PBEsol on r²SCAN+rVV10 geometries gives an MFM capacitor at V = 0 (film: Pca21 ZrO2 (111), both electrodes: Ti (0001)) (6 cation planes thick, hcp Ti strained to fit the film, single domain, polarization counted from cubic fluorite) (remark: not checked against measurements; the electrode is strained by up to 7.4%; an electrode reconstructed; an interface reacted) an electric field across the film thickness (negative when opposing the polarisation) of 0.5 MV/cm.